## CaF2 [Pnma], (001) surface
r²SCAN results
γ_surf: 0.7 J m-2
experiment: CaF2 (Fm-3m): surface energy 0.45 J/m² (experimental)